initially unpassivated 4H-SiC(11-20) with 14.9 nm⁻² adsorbed S, removal of one surface atom as CS2(g), A = 1.07 nm² per surface cell by HSE06//r²SCAN+rVV10 (remark: not checked against measurements; a rebuilt layer, which a real surface needn't reach; an upper bound) => ΔE_rem (minimum over sites found, any ligands supplied by the surface) 3.14 eV